First-principles data

[ωB97M-V//r²SCAN+rVV10] OH-terminated 4H-SiC(0001) (one OH per surface Si atom), reaction O-H* + MoO2Cl2 → O-MoO2Cl* + HCl, 0.98 nm² of surface per supercell (remark: r2SCAN+rVV10 missed its lab check on barriers; a higher saddle may lie on the way; a lower path may exist; on the hexagonally stacked one of this polytype's two terraces): ETS relative to the separated reactants = 0.42 eV
[HSE06 hybrid DFT] alpha-Al₂O₃, tin substitutional on aluminum, charge 0, spin 1/2, about C3 symmetry, nucleus: Sn with 6 O at 2.07 to 2.21 Å, part of the defect and with the most spin (remark: this charge is never the stable one; the isotropic part lacks core polarization): tin-119 hyperfine tensor eigenvalue with the smallest absolute value = -24556 MHz, intermediate-magnitude principal value of the ¹¹⁹Sn hyperfine tensor = -24556 MHz, largest-magnitude principal value of the ¹¹⁹Sn hyperfine tensor = -24753 MHz
[r²SCAN+rVV10] gadolinium-doped Hf₀.₅Zr₀.₅O₂, monoclinic P21/c polymorph, 18.8% cation-site substitution, 4.69% of O sites vacant as compensation, stress-free, Hf₁₃Zr₁₃Gd₆O₆₁ SQS supercell, one configuration (remark: not checked against measurements; 4f levels left out): calculated band gap (counting any defect levels) = 4.2 eV
[transition-state theory on r²SCAN+rVV10] amorphous SiO2 with 4.1 OH per nm², reaction O-H* + MoO2Br2 → O-MoO2Br* + HBr at a full inhibitor layer of bis(dimethylamino)dimethylsilane (bound by SiMe2(NMe2)2 + H* → SiC4H12N* + C2H7N; 2.1 per nm²), 1.45 nm² cell, gas at 10 Pa (remark: not checked against measurements; an unconfirmed saddle; one patch of a glass that a learned potential made; the slab has a lower form; with estimated vibrations): Arrhenius activation energy of the reaction from the adsorbed state at 400 °C = 0.80 eV, log10 of the frequency factor for reaction of the adsorbed molecule in s⁻¹ at 400 °C = 13.2, log10 k_fwd (k_fwd in s⁻¹, adsorbed reactant) at 400 °C = 7.2, log10(k_rev/s⁻¹) at 400 °C = 10.9, log10 of the fraction of impinging molecules that react at 400 °C = -4.6
[r²SCAN with a full core hole] amorphous In2O3, mean spectrum of 8 random O atoms, defect-free, quenched sample 1, 1 eV broadening, energy scale calibrated to ZnO's measured peak (remark: not checked against measurements; a learned potential made the glass): oxygen K-edge photoabsorption cross section at peak 1 of 2 = 1.06 Mb, O K-edge XAS peak cross-section (peak 2 of 2) = 0.74 Mb
[r2SCAN meta-GGA] a-InGaO (In:Ga = 1:1), Ga atom (bonded to 4 O at 1.80 to 1.91 Å) (the lower in coupling of 2 such), pristine structure from quench run 1 (remark: such values missed their lab check; a learned potential made the glass): ⁷¹Ga QCC (C_Q) = -19.2 MHz, quadrupolar asymmetry = 0.81
[DFT (PBEsol)] zinc-blende GaAs (space group F-43m), C on Ga's site, charge +1: C self-force constant (same in all directions) = 10.4 eV/Å²
[harmonic transition-state theory on optB88-vdW//rev-vdW-DF2] Langmuir–Hinshelwood step MoO₂Br₂* + H* → MoO₂Br* + HBr* on the Si-terminated (101̄1) plane of hexagonal-phase MoSi₂ (remark: the same calculation in rev-vdW-DF2 missed its lab check on barriers): log10 of the forward rate constant in site⁻¹ s⁻¹ at 200 °C and unit coverages = -1.8, log10 of the forward rate constant in site⁻¹ s⁻¹ at 300 °C and unit coverages = 0.9, log10 of the forward rate constant in site⁻¹ s⁻¹ at 400 °C and unit coverages = 2.8, log10(k_rev/s⁻¹) at 300 °C, per site at unit coverages = 8.7